Computed values

We ran binary-encounter-Bethe (BEB) theory on Hartree-Fock orbitals with an ωB97M-V threshold on gaseous Ga(OMe)2 (name: dimethoxogallium) (remark: not checked against measurements) and found that its total EI cross section (10 eV) is 0.152 Å², its total EI cross section (12 eV) is 0.378 Å², its total EI cross section (15 eV) is 1.32 Å², its total EI cross section (20 eV) is 3.45 Å², its total EI cross section (30 eV) is 6.95 Å² and its total EI cross section (50 eV) is 10.2 Å².

When gaseous MoMeCl4 (name: tetrachloro(methyl)molybdenum) is calculated with binary-encounter-Bethe (BEB) theory on Hartree-Fock orbitals with an ωB97M-V threshold (remark: not checked against measurements; Hartree-Fock's electronic state may differ from DFT's), the total EI cross section (10 eV) is 0.0659 Å², the total EI cross section (12 eV) is 0.239 Å², the total EI cross section (15 eV) is 1.88 Å², the total EI cross section (20 eV) is 6.37 Å², the total EI cross section (30 eV) is 12.5 Å² and the total EI cross section (50 eV) is 17.6 Å².

When gaseous Pt(PF3)3 (name: tris(trifluorophosphine)platinum) is calculated with binary-encounter-Bethe (BEB) theory on Hartree-Fock orbitals with an ωB97M-V threshold (remark: not checked against measurements; Hartree-Fock's electronic state may differ from DFT's), the total EI cross section (10 eV) is 0.0767 Å², the total EI cross section (12 eV) is 0.575 Å², the total EI cross section (15 eV) is 1.67 Å², the total EI cross section (20 eV) is 3.72 Å², the total EI cross section (30 eV) is 9.51 Å² and the total EI cross section (50 eV) is 16.1 Å².

We ran binary-encounter-Bethe (BEB) theory on Hartree-Fock orbitals with an ωB97M-V threshold on gaseous AlMe2(OMe) (name: methoxodimethylaluminium) (remark: not checked against measurements) and found that its total EI cross section (10 eV) is 0.0273 Å², its total EI cross section (12 eV) is 0.340 Å², its total EI cross section (15 eV) is 1.43 Å², its total EI cross section (20 eV) is 4.42 Å², its total EI cross section (30 eV) is 8.74 Å² and its total EI cross section (50 eV) is 12.3 Å².

We ran binary-encounter-Bethe (BEB) theory on Hartree-Fock orbitals with an ωB97M-V threshold on gaseous GeMe(vinyl) (name: methyl(vinyl)germanium) (remark: not checked against measurements) and found that its total EI cross section (10 eV) is 0.509 Å², its total EI cross section (12 eV) is 1.39 Å², its total EI cross section (15 eV) is 2.80 Å², its total EI cross section (20 eV) is 5.45 Å², its total EI cross section (30 eV) is 9.02 Å² and its total EI cross section (50 eV) is 11.6 Å².

We ran binary-encounter-Bethe (BEB) theory on Hartree-Fock orbitals with an ωB97M-V threshold on gaseous Si(NMe2)(OMe) (name: (dimethylamido)(methoxo)silicon) (remark: not checked against measurements) and found that its total EI cross section (10 eV) is 0.335 Å², its total EI cross section (12 eV) is 1.05 Å², its total EI cross section (15 eV) is 2.34 Å², its total EI cross section (20 eV) is 5.35 Å², its total EI cross section (30 eV) is 10.1 Å² and its total EI cross section (50 eV) is 14.1 Å².

We ran binary-encounter-Bethe (BEB) theory on Hartree-Fock orbitals with an ωB97M-V threshold on gaseous ZnCl(NSi2H6) (name: chloro(disilylamido)zinc) (remark: not checked against measurements) and found that its total EI cross section (10 eV) is 0.0400 Å², its total EI cross section (12 eV) is 0.311 Å², its total EI cross section (15 eV) is 1.90 Å², its total EI cross section (20 eV) is 5.54 Å², its total EI cross section (30 eV) is 10.5 Å² and its total EI cross section (50 eV) is 14.4 Å².

When gaseous SnMeI (name: iodo(methyl)tin) is calculated with binary-encounter-Bethe (BEB) theory on Hartree-Fock orbitals with an ωB97M-V threshold (remark: not checked against measurements), the total EI cross section (10 eV) is 0.457 Å², the total EI cross section (12 eV) is 2.00 Å², the total EI cross section (15 eV) is 4.21 Å², the total EI cross section (20 eV) is 7.47 Å², the total EI cross section (30 eV) is 11.0 Å² and the total EI cross section (50 eV) is 13.0 Å².

We ran binary-encounter-Bethe (BEB) theory on Hartree-Fock orbitals with an ωB97M-V threshold on gaseous TiCpF3 (name: (cyclopentadienyl)trifluorotitanium) (remark: not checked against measurements; Hartree-Fock's electronic state may differ from DFT's) and found that its total EI cross section (10 eV) is 0.0107 Å², its total EI cross section (12 eV) is 0.509 Å², its total EI cross section (15 eV) is 1.21 Å², its total EI cross section (20 eV) is 3.42 Å², its total EI cross section (30 eV) is 8.15 Å² and its total EI cross section (50 eV) is 12.8 Å².

When gaseous AsClBr (name: bromochloroarsenic) is calculated with binary-encounter-Bethe (BEB) theory on Hartree-Fock orbitals with an ωB97M-V threshold (remark: not checked against measurements), the total EI cross section (10 eV) is 0.176 Å², the total EI cross section (12 eV) is 0.553 Å², the total EI cross section (15 eV) is 2.10 Å², the total EI cross section (20 eV) is 4.88 Å², the total EI cross section (30 eV) is 8.22 Å² and the total EI cross section (50 eV) is 10.5 Å².

We ran binary-encounter-Bethe (BEB) theory on Hartree-Fock orbitals with an ωB97M-V threshold on gaseous CH2FI (name: fluoroiodomethane) (remark: not checked against measurements) and found that its total EI cross section (10 eV) is 0.0512 Å², its total EI cross section (12 eV) is 0.779 Å², its total EI cross section (15 eV) is 2.02 Å², its total EI cross section (20 eV) is 3.75 Å², its total EI cross section (30 eV) is 6.17 Å² and its total EI cross section (50 eV) is 8.00 Å².

When gaseous NbF3 (name: niobium trifluoride) is calculated with binary-encounter-Bethe (BEB) theory on Hartree-Fock orbitals with an ωB97M-V threshold (remark: not checked against measurements; Hartree-Fock's electronic state may differ from DFT's; a ground state's spin is unsure), the total EI cross section (10 eV) is 0.0993 Å², the total EI cross section (12 eV) is 0.304 Å², the total EI cross section (15 eV) is 0.618 Å², the total EI cross section (20 eV) is 1.41 Å², the total EI cross section (30 eV) is 3.42 Å² and the total EI cross section (50 eV) is 5.45 Å².

We ran binary-encounter-Bethe (BEB) theory on Hartree-Fock orbitals with an ωB97M-V threshold on gaseous Ta(SH)5 (name: pentakis(sulfanyl)tantalum) (remark: not checked against measurements; Hartree-Fock's electronic state may differ from DFT's) and found that its total EI cross section (10 eV) is 0.112 Å², its total EI cross section (12 eV) is 1.23 Å², its total EI cross section (15 eV) is 4.51 Å², its total EI cross section (20 eV) is 10.4 Å², its total EI cross section (30 eV) is 17.6 Å² and its total EI cross section (50 eV) is 22.6 Å².

We ran binary-encounter-Bethe (BEB) theory on Hartree-Fock orbitals with an ωB97M-V threshold on gaseous SeH(OMe) (name: hydrido(methoxo)selenium) (remark: not checked against measurements) and found that its total EI cross section (10 eV) is 0.161 Å², its total EI cross section (12 eV) is 0.583 Å², its total EI cross section (15 eV) is 1.49 Å², its total EI cross section (20 eV) is 3.26 Å², its total EI cross section (30 eV) is 5.89 Å² and its total EI cross section (50 eV) is 8.07 Å².

When gaseous Ti(SiH3)4 (name: tetrakis(silyl)titanium) is calculated with binary-encounter-Bethe (BEB) theory on Hartree-Fock orbitals with an ωB97M-V threshold (remark: not checked against measurements; Hartree-Fock's electronic state may differ from DFT's), the total EI cross section (10 eV) is 0.644 Å², the total EI cross section (12 eV) is 1.84 Å², the total EI cross section (15 eV) is 5.01 Å², the total EI cross section (20 eV) is 10.7 Å², the total EI cross section (30 eV) is 18.0 Å² and the total EI cross section (50 eV) is 22.2 Å².

We ran binary-encounter-Bethe (BEB) theory on Hartree-Fock orbitals with an ωB97M-V threshold on gaseous ZnO (name: zinc monoxide) (remark: not checked against measurements; its ionization threshold is unsure; spin-contaminated) and found that its total EI cross section (10 eV) is 0.120 Å², its total EI cross section (12 eV) is 0.347 Å², its total EI cross section (15 eV) is 0.832 Å², its total EI cross section (20 eV) is 1.66 Å², its total EI cross section (30 eV) is 2.82 Å² and its total EI cross section (50 eV) is 3.92 Å².

We ran binary-encounter-Bethe (BEB) theory on Hartree-Fock orbitals with an ωB97M-V threshold on gaseous TeOCl (name: chlorooxotellurium) (remark: not checked against measurements) and found that its total EI cross section (10 eV) is 0.0714 Å², its total EI cross section (12 eV) is 0.431 Å², its total EI cross section (15 eV) is 1.38 Å², its total EI cross section (20 eV) is 3.37 Å², its total EI cross section (30 eV) is 6.04 Å² and its total EI cross section (50 eV) is 8.15 Å².

When gaseous Me2NNH2 (name: 1,1-dimethylhydrazine) is calculated with binary-encounter-Bethe (BEB) theory on Hartree-Fock orbitals with an ωB97M-V threshold (remark: not checked against measurements), the total EI cross section (10 eV) is 0.171 Å², the total EI cross section (12 eV) is 0.531 Å², the total EI cross section (15 eV) is 1.26 Å², the total EI cross section (20 eV) is 3.24 Å², the total EI cross section (30 eV) is 6.53 Å² and the total EI cross section (50 eV) is 9.48 Å².

When gaseous SnFI3 (name: fluorotriiodotin) is calculated with binary-encounter-Bethe (BEB) theory on Hartree-Fock orbitals with an ωB97M-V threshold (remark: not checked against measurements), the total EI cross section (10 eV) is 0.00673 Å², the total EI cross section (12 eV) is 1.18 Å², the total EI cross section (15 eV) is 4.51 Å², the total EI cross section (20 eV) is 9.23 Å², the total EI cross section (30 eV) is 14.7 Å² and the total EI cross section (50 eV) is 18.1 Å².

When gaseous IrCl(CO)2 (name: dicarbonylchloroiridium) is calculated with binary-encounter-Bethe (BEB) theory on Hartree-Fock orbitals with an ωB97M-V threshold (remark: not checked against measurements; Hartree-Fock's electronic state may differ from DFT's), the total EI cross section (10 eV) is 0.0577 Å², the total EI cross section (12 eV) is 0.406 Å², the total EI cross section (15 eV) is 1.69 Å², the total EI cross section (20 eV) is 4.10 Å², the total EI cross section (30 eV) is 8.18 Å² and the total EI cross section (50 eV) is 11.9 Å².

We ran binary-encounter-Bethe (BEB) theory on Hartree-Fock orbitals with an ωB97M-V threshold on gaseous La(OMe)3 (name: trimethoxolanthanum) (remark: not checked against measurements; Hartree-Fock's electronic state may differ from DFT's) and found that its total EI cross section (10 eV) is 0.0853 Å², its total EI cross section (12 eV) is 0.760 Å², its total EI cross section (15 eV) is 2.33 Å², its total EI cross section (20 eV) is 6.00 Å², its total EI cross section (30 eV) is 11.5 Å² and its total EI cross section (50 eV) is 16.8 Å².

When gaseous GaCl2(NC4H8) (name: dichloro(pyrrolidino)gallium) is calculated with binary-encounter-Bethe (BEB) theory on Hartree-Fock orbitals with an ωB97M-V threshold (remark: not checked against measurements), the total EI cross section (10 eV) is 0.206 Å², the total EI cross section (12 eV) is 0.517 Å², the total EI cross section (15 eV) is 2.29 Å², the total EI cross section (20 eV) is 6.71 Å², the total EI cross section (30 eV) is 13.2 Å² and the total EI cross section (50 eV) is 18.8 Å².

When gaseous SbH2(SiMe3) (name: dihydrido(trimethylsilyl)antimony) is calculated with binary-encounter-Bethe (BEB) theory on Hartree-Fock orbitals with an ωB97M-V threshold (remark: not checked against measurements), the total EI cross section (10 eV) is 0.488 Å², the total EI cross section (12 eV) is 1.35 Å², the total EI cross section (15 eV) is 3.43 Å², the total EI cross section (20 eV) is 7.70 Å², the total EI cross section (30 eV) is 13.3 Å² and the total EI cross section (50 eV) is 17.2 Å².

We ran binary-encounter-Bethe (BEB) theory on Hartree-Fock orbitals with an ωB97M-V threshold on gaseous RuHCl (name: chlorohydridoruthenium) (remark: not checked against measurements; Hartree-Fock's electronic state may differ from DFT's; a ground state's spin is unsure) and found that its total EI cross section (10 eV) is 0.00254 Å², its total EI cross section (12 eV) is 0.219 Å², its total EI cross section (15 eV) is 1.42 Å², its total EI cross section (20 eV) is 3.45 Å², its total EI cross section (30 eV) is 6.02 Å² and its total EI cross section (50 eV) is 7.95 Å².